First-principles data

Crystal, Space group, Case, Theory, Remark, Result
ZB gallium monoarsenide, -, "N(As)-Sn(Ga), charge 0, spin 1/2, about C3v symmetry, nucleus: As with 4 Ga at 2.46 Å, 8.27 Å from the atom with the most spin, mean of 3 alike", PBEsol on HSE06 geometries, a mean over unlike nuclei or directions, ⁷⁵As nuclear quadrupole coupling constant 5.43 MHz; local spin population from Voronoi analysis 0.016 electrons
wurtzite GaN, P63mc, "As on N's site next to F on N's site, charge +1, spin 1/2, about C1 symmetry, nucleus: As with 4 Ga at 2.27 to 2.31 Å, part of the defect, 2.28 Å from the atom with the most spin", HSE06, this charge is never the stable one, ⁷⁵As nuclear quadrupole coupling constant 40.4 MHz; EFG asymmetry parameter η 0.13; local spin population from Voronoi analysis 0.026 electrons; local s-channel spin population (PAW-sphere projection) 0.002 electrons; p-orbital spin population in the atom's PAW sphere 0.013 electrons; d-orbital spin population in the atom's PAW sphere 0.001 electrons